At the HSE level, interstitial Pd diffusion in α-quartz SiO2 (path: the lowest for long-range travel along one line, charge 0) (remark: a rival form or path lies close; not checked against measurements) shows a lowest eigenvalue of the saddle-point elastic dipole tensor relative to the orientation-averaged ground state (positive for lattice expansion) of -1.9 eV, a middle principal value of the elastic dipole difference between the transition state and the orientational average of the ground state, positive for expansion of 0.2 eV and a largest eigenvalue of ΔPij = Pij(saddle) − ⟨Pij(ground state)⟩ averaged over orientations (positive for lattice expansion) of 4.7 eV.